PET-OMat-S (machine-learned potential) predicts that Sr3Al2Sn4 (space group C2/m) has a lowest optical phonon at the zone centre (negative if imaginary) of 28.13 cm⁻¹.
PET-OMat-S (machine-learned potential) gives HgGe2SnTe4 (space group Cmmm) a lowest optical phonon at the zone centre (negative if imaginary) of -96.80 cm⁻¹.
vdW-DF-C09 predicts that CdIrNiGa (space group F4̄3m) has a lowest optical phonon at the zone centre (negative if imaginary) of 140.2 cm⁻¹.
r2SCAN+D3(BJ) gives C₁₆H₆S₆ (space group C2/c) (under an applied pressure of 1.5 GPa) a lowest optical phonon at the zone centre (negative if imaginary) of 41.42 cm⁻¹.
MACE-MPA-0 (machine-learned potential) predicts that CuSbSe (space group Pmn2₁) has a lowest optical phonon at the zone centre (negative if imaginary) of 48.85 cm⁻¹.
hybrid DFT (HSE06) predicts that TaRuFeAl (space group F4̄3m) has a lowest optical phonon at the zone centre (negative if imaginary) of 203.6 cm⁻¹.
DFT (r2SCAN) gives Sc₂CoIn (space group P4/mmm) a lowest optical phonon at the zone centre (negative if imaginary) of 121.4 cm⁻¹.
DFT-PBEsol gives Rh₄CoSi₂ (space group R3̄m) a lowest optical phonon at the zone centre (negative if imaginary) of 142.6 cm⁻¹.
DFT-PBEsol gives Ag₈Ni (space group I4/mmm) a lowest optical phonon at the zone centre (negative if imaginary) of 89.50 cm⁻¹.
DFT-PBEsol predicts that MnPd₅Sb (space group P4/mmm) has a lowest optical phonon at the zone centre (negative if imaginary) of 100.2 cm⁻¹.
DFT-PBEsol gives Rb₃Cl₂Br (space group P3̄m1) (in the K₃Cl₂Br lattice) a lowest optical phonon at the zone centre (negative if imaginary) of 68.02 cm⁻¹, a mean electronic relative permittivity of 2.646, a long-wavelength refractive index (mean over directions) of 1.627 and a birefringence (extraordinary less ordinary index) of -0.002.
EAM (force field) gives NiCu₅Al₄ (space group P3m1) a lowest optical phonon at the zone centre (negative if imaginary) of 27.21 cm⁻¹.
PET-OMat-S (machine-learned potential) gives Mg₂Cu₃Si (space group R3̄m) a lowest optical phonon at the zone centre (negative if imaginary) of 91.62 cm⁻¹.
PET-MAD-S 1.6+D3(BJ) (machine-learned potential) predicts that C₄₈H₂₀I₄ (space group P1̄) has a lowest optical phonon at the zone centre (negative if imaginary) of 18.99 cm⁻¹.
PET-OMat-S (machine-learned potential) predicts that Co5Ti6 (space group Immm) has a lowest optical phonon at the zone centre (negative if imaginary) of 72.43 cm⁻¹.
SevenNet-0 (machine-learned potential) predicts that La₄AsS₇ (space group P4̄m2) has a lowest optical phonon at the zone centre (negative if imaginary) of -74.70 cm⁻¹.
SevenNet-l3i5 (machine-learned potential) predicts that Fe₂CoNi₈ (space group C2/m) has a lowest optical phonon at the zone centre (negative if imaginary) of 132.2 cm⁻¹.
hybrid DFT (HSE06) predicts that AgAu₂In (space group Cmc2₁) has a lowest optical phonon at the zone centre (negative if imaginary) of 15.45 cm⁻¹.
DFT-PBEsol predicts that Ru₃RhNiAl₅ (space group P4mm) has a lowest optical phonon at the zone centre (negative if imaginary) of 82.01 cm⁻¹.
PET-MAD-S 1.6 (machine-learned potential) predicts that CsKMg₂BiSb (space group Aem2) has a lowest optical phonon at the zone centre (negative if imaginary) of 41.04 cm⁻¹.
rVV10 predicts that C₁₆H₁₀CdN₄O₂ (space group P1̄) has a lowest optical phonon at the zone centre (negative if imaginary) of 19.17 cm⁻¹.
DFT-PBEsol gives Mg₄IrAuIn₂ (space group P6̄m2) a lowest optical phonon at the zone centre (negative if imaginary) of 29.92 cm⁻¹.
DFT-PBEsol predicts that TiCoAgAl (space group I4̄m2) has a lowest optical phonon at the zone centre (negative if imaginary) of 114.2 cm⁻¹.
DFT-PBEsol predicts that Ag₂Zn₂AlGaTe₆ (space group P1) has a lowest optical phonon at the zone centre (negative if imaginary) of 32.31 cm⁻¹.